single silicon atom substituted into the rhodium lattice 2.2 Å beneath the (111) face by rev-vdW-DF2 -> z(Si) − z(top atoms of clean surface) -2.12 Å, off-center displacement of Si 0.03 Å, distance from the silicon atom to its nearest rhodium neighbor 2.57 Å, Bader effective charge of Si 0.81 e, maximum displacement of the host atoms 0.06 Å
single silicon atom substituted into the copper lattice 3.7 Å beneath the (110) face by rev-vdW-DF2 -> z(Si) − z(top atoms of clean surface) -3.74 Å, off-center displacement of Si 0.00 Å, distance from the silicon atom to its nearest copper neighbor 2.53 Å, Bader effective charge of Si 0.14 e, maximum displacement of the host atoms 0.04 Å
one Si atom filling a single Al vacancy in the top atomic layer of the Al-terminated (110) facet of Al3Ta by rev-vdW-DF2 -> z(Si) − z(top atoms of clean surface) -0.17 Å, off-center displacement of Si 0.17 Å, distance from the silicon atom to its nearest aluminum neighbor 2.52 Å, distance from the silicon atom to its nearest tantalum neighbor 2.73 Å, Bader effective charge of Si -1.50 e, maximum displacement of the host atoms 0.05 Å
Si in place of one Mo atom 5.0 Å below the Si-terminated tetragonal MoSi2(112) surface by rev-vdW-DF2 -> z(Si) − z(top atoms of clean surface) -4.71 Å, off-center displacement of Si 0.36 Å, distance between Si and its nearest Si neighbour 2.51 Å, distance from the silicon atom to its nearest molybdenum neighbor 2.91 Å, Bader effective charge of Si -0.04 e, maximum displacement of the host atoms 0.39 Å